DFT results

Formula, Symmetry, experimental value, Functional, Result
orthorhombic GaLiSe₂, -, "band gap 3.34 eV (single crystal, 298 K)", DD-r2SCANH with spin-orbit coupling, calculated E_gap 3.75 eV
CdMgSeS, P3m1, -, hybrid DFT (HSE06), heat of formation -1.13 eV/atom
CuPr₂S, Cmcm, -, "r2SCAN, harmonic", "r2SCAN-calculated lowest optical vibrational frequency at Γ (minus sign for imaginary modes) 22 cm^-1; ω_max(Γ) (r2SCAN, no LO-TO splitting) 273 cm^-1; r2SCAN frequency of the softest cell-doubling mode (imaginary shown as negative) -9 cm^-1; largest imaginary phonon frequency (r2SCAN, given as negative, 0 if none) -9 cm^-1; highest phonon frequency calculated with r2SCAN 278 cm^-1"
CdHgSeS, Cc, -, "the study of doping limits (r2SCAN+rVV10, against HSE06's band edges)", "lowest Fermi level attainable by p-type doping, referenced to the VBM 0.07 eV; CBM energy minus n-type Fermi-level pinning energy -0.68 eV; minimum of the electron and hole doping limits -0.68 eV"